Simulation summary

[WC] BGaP2Si4 in I-4 (remark: doubtful: it includes the strain energy of another functional's geometry): ΔE_mix vs. I-42d BSi2P and I-42d GaSi2P = 55.89 meV atom⁻¹
[HSE03] Ti3CuZn2 in P4/mmm, (110) surface, 7.8 Å film: electronic DOS in a window of about ±0.2 eV centered on the Fermi energy = 1.022 states/eV per atom
[HSE06] MoPdTiZr in F-43m: calculated electronic band gap = 0.0 eV
[PBEsol] Cu2MgMnS4 in I-42m: a-axis length = 5.317 Å, cell length c = 10.42 Å
[TM] AgPtSc(100) slab in P4/nmm, 8.7 Å film (remark: doubtful: it includes the strain energy of another functional's geometry): E_surf = 1.8 J/m²
[vdW-DF3-opt2] PtTe5 in P2/m (remark: doubtful: it includes the strain energy of another functional's geometry): ΔH_f = -0.1 eV atom⁻¹
[PBEsol] CGaHfTa in P-3m1: mean atomic volume = 15 Å3/atom
[HSE06] GaTiZnZr in I-4m2, lithium substitutional on gallium, 20% Li: electronic DOS in a window of about ±0.4 eV centered on the Fermi energy = 0.573 states/eV per atom
[HISS] MnRhZr2(110) slab in P4/mmm, 6.8 Å film (remark: doubtful: it includes the strain energy of another functional's geometry): E_surf = 1.3 J/m²
[HSE06] TlHfSe2Cl in P21/m, (100) surface, 8.2 Å film: E_surf = 0.1 J/m²
[PBEsol] Au2In3Sb in P-4m2, gallium substitutional on gold, 1 in 8: electronic DOS in a window of about ±0.4 eV centered on the Fermi energy = 0.377 states/eV per atom
[HSE06] SnZrGe2O7 in C2, neutral Sn interstitial, 33-atom cell: calculated largest E_g near the Fermi energy = 2.421 eV, calculated E_LUMO − E_HOMO = 2.421 eV
[HSE06] As3Ni4SnSr2 in P-4m2, gallium substitutional on tin, 1 in 4: substitution energy E_sub = -0.4 eV
[PBEsol+DMFT] Fe3Ta2Ti in P4/mmm, neutral titanium vacancy defect, 24-atom cell: largest persistent d-electron local moment in the paramagnet = 0.737 Bohr magnetons, highest instantaneous on-site magnetic moment of the d electrons = 1.822 Bohr magnetons
[EAM (force field)] Co2Ni4Pt3(100) slab in C2/m, 10.4 Å film: E_surf = 2.5 J/m²
[r²SCAN+rVV10] CrNi5 in P4/mmm, (110) surface, 8.6 Å film: work function φ = 4.7 eV
[r2SCAN] NaLiBa2Nb4O12 in I4/mmm: ΔH_f = -3.0 eV atom⁻¹
[B3LYP] Cl3MoN in P-1, neutral nitrogen vacancy defect (site 2 of 2), 40-atom cell (remark: doubtful: the result may have an error that comes from the set-up or the analysis): largest local spin magnetic moment μ_spin = 0.860 Bohr magnetons
[r²SCAN+SOC] Na2Pb2S3 in C2/m: directionally averaged hole effective mass (harmonic mean) = 0.430 m_e
[PET-MAD-S 1.6 (machine-learned potential)] La8P3SbTe4 in R-3m, neutral phosphorus vacancy defect, 32-atom cell, from the pure elements: E_f = 4.7 eV
[r2SCAN] YScPd4Cu2 in Cmmm: electronic DOS in a window of about ±0.4 eV centered on the Fermi energy = 0.301 states/eV per atom, ΔE_mix vs. I4/mmm ScPd2Cu and I4/mmm YPd2Cu = 8.846 meV atom⁻¹
[HSE06] Bi2MgSn(110) slab in I-42d, 14.2 Å film: calculated electronic band gap = 0.6 eV
[r2SCAN] C38-type AlGeMn, gallium substitutional on aluminum, 1 in 8: substitution energy E_sub = 0.3 eV
[AM05] C4Mo2SiZr in P3m1: calculated electronic band gap = 0.0 eV